r²SCAN gives V2Ni13 [P-1] a density of states within about 0.4 eV of the Fermi energy of 1.260 states/eV per atom.
HSE06 gives nickel-site iridium in L12 Ni3Sn (1 out of 24) a density of states within about 0.4 eV of the Fermi energy of 0.527 states/eV per atom.
PBEsol gives Ca2Cu8Sb3As [Amm2] a density of states within about 0.4 eV of the Fermi energy of 0.267 states/eV per atom and a ΔE_mix vs. P42/mnm CaCu4Sb2 and P42/mnm CaCu4As2 of 5.475 meV atom⁻¹.
HSE06 gives a neutral boron antisite on the carbon site in B2CLa [No. 166] (supercell of 48 atoms) a density of states within about 0.4 eV of the Fermi energy of 0.226 states/eV per atom.
HSE06 gives iridium-site nickel in Ga4IrRu2Sr [No. 166] (1 out of 4) a density of states within about 0.4 eV of the Fermi energy of 0.382 states/eV per atom.
PBEsol predicts that KNa2Pb2Cl8 [P-1] (remark: doubtful: it relaxed to a cell whose proportions differ from the given one's by over 8%) has a density of states within about 0.4 eV of the Fermi energy of 0.306 states/eV per atom and a ΔE_mix vs. P-1 K3Pb2Cl8 and P-1 Na3Pb2Cl8 of 16.69 meV atom⁻¹.
HISS predicts that Au2InPd [No. 123] has a density of states within about 0.4 eV of the Fermi energy of 0.317 states/eV per atom.
r2SCAN+rVV10 gives Fe4HfPd [No. 216] a density of states within about 0.4 eV of the Fermi energy of 0.676 states/eV per atom, a spin polarization near the Fermi level of -55.83 % and a maximum spin magnetic moment on a single atom of 2.634 μ_B.
r2SCAN+rVV10 predicts that zinc-site cadmium (6-fold site) in NiZn3Zr [No. 2] (1 out of 18) has a density of states within about 0.4 eV of the Fermi energy of 0.528 states/eV per atom.
HSE06 gives a neutral missing tin atom in Bi2PdSn3Sr3 [No. 157] (supercell of 27 atoms) a density of states within about 0.4 eV of the Fermi energy of 0.358 states/eV per atom.
HSE06 predicts that Ba2Nb5O9 [No. 123] has a density of states within about 0.4 eV of the Fermi energy of 0.118 states/eV per atom.
PBEsol predicts that a neutral aluminum antisite on the yttrium site in AlOY3 [No. 221] (supercell of 40 atoms) has a density of states within about 0.4 eV of the Fermi energy of 0.546 states/eV per atom.
rVV10 gives neutral hydrogen at an interstitial site in Te2Ti [No. 186] (supercell of 24 atoms) a density of states within about 0.4 eV of the Fermi energy of 0.562 states/eV per atom.
rev-vdW-DF2 predicts that AlCa2Rh3 [No. 166] has a density of states within about 0.4 eV of the Fermi energy of 0.672 states/eV per atom.
HSE06 predicts that zirconium-site tungsten in NiZn3Zr2 [No. 194] (1 out of 12) has a density of states within about 0.4 eV of the Fermi energy of 0.590 states/eV per atom.
r²SCAN predicts that Fe substituting for Nb in NbSi4C5 [P3m1] (1 in 7) has a density of states within about 0.4 eV of the Fermi energy of 0.125 states/eV per atom, a net spin magnetisation per cell of 0.006 μ_B and a maximum spin magnetic moment on a single atom of 2.728 μ_B.